Within rMS-RPBEl, cubic ordered Ba0.5Sr0.5Hg2 (F-43m, #216) is found to have a near-Fermi-level density of states (DOS, window half-width ≈ 0.4 eV) of 0.663 states/eV per atom. A neutral vanadium antisite on the Sr site in monoclinic SrAlVO5 (C2/c, #15) (32-atom cell, from the pure elements) was studied in HSE06, where its ΔE_f equals 2.4 eV. Within r2SCAN, B incorporated on the C sublattice (site 2 of 4) in triclinic Hf5Ti2C7 (P-1, #2) (1 in 14) is found to have a near-Fermi-level density of states (DOS, window half-width ≈ 0.4 eV) of 0.161 states/eV per atom. Within HSE06, the tetragonal Ti4FeRh(101) surface (P4/mmm, #123) (8.6 Å film) is found to have a calculated band gap of 0.0 eV. Within r²SCAN+D3(BJ), a 2D sheet of orthorhombic BaSeS (Cmcm, #63) (3 layers) is found to have an E_vac − E_CBM of 3.4 eV. Y8ZnTe4Se3 (R-3m) was studied in optB88-vdW, where its near-Fermi-level density of states (DOS, window half-width ≈ 0.4 eV) equals 0.459 states/eV per atom. monoclinic K3BP2 (C2/c, #15) was studied in HSE06, where its calculated band gap equals 2.4 eV. Within LDA, a 2D sheet of trigonal MnSeTe (P3m1, #156) (1 layer) is found to have a near-Fermi-level density of states (DOS, window half-width ≈ 0.2 eV) of 0.634 states/eV per atom, an electron spin polarization in an energy window around E_F of -49.91 %, a largest local magnetic moment (spin contribution) of 2.314 μB, a MCA energy (positive for easy-axis anisotropy) of -0.009 meV per atom, an areal magnetocrystalline anisotropy energy density of the film (easy axis positive) of -0.042 mJ/m² and an orbital magnetic moment of the most magnetic element of 0.045 μB.